(211)-oriented Cr4 Cu3 O12 Y1 surface [Im-3] by HSE06, as a correction to r2SCAN+rVV10 (remark: from the mean of two faces 0.6 eV apart; a learned potential puts a cut that couldn't be used 0.15 J/m² lower) → IP_HSE06 6.67 eV, electron affinity (EA) from the HSE06 hybrid functional 5.22 eV